With ωB97X-D3(BJ), we obtain for gaseous Ti(NMe2)3(SMe) (name: tris(dimethylamido)(methanethiolato)titanium) a largest N-Ti-S angle of 113 degrees.